crystal; space group; functional; nearest-neighbour Cu–Cd distance [angstrom]; nearest-neighbour Sm–Cu distance [angstrom]
hexagonal CdCuSm; P6̄2m, No. 189; r2SCAN; 2.71; 3.01